Q: What does DFT-r2SCAN give for a CsCl-type CoSi(110) slab?
A: The work function Φ is 4.86 eV.
Experimentally, CoSi (P213) has a work function of 4.87 eV (polycrystal).

Q: What does DFT-r2SCAN give for CsPaO3 [Pm-3m]?
A: The elastic shear modulus is 73 GPa and the Young's modulus is 187 GPa.

Q: What does DD-r2SCANH with spin-orbit coupling give for Cd3 S1 Te2 [Imm2, no. 44]?
A: The DD-r²SCANH direct–fundamental gap difference Eg,dir − Eg is 0.00 eV.

Q: What does DFT-HSE06 give for K1 Na1 Nb1 Nd1 O5 [P4/nmm, no. 129] (remark: 4f levels left out)?
A: The computed Eg is 4.89 eV.